r2SCAN+rVV10 gives Al substituting for Ni in Ba3NiO4 (R-3c) (1 in 4) a net spin moment of the cell of 5 μB and a largest spin moment on one atom of 1.304 μB.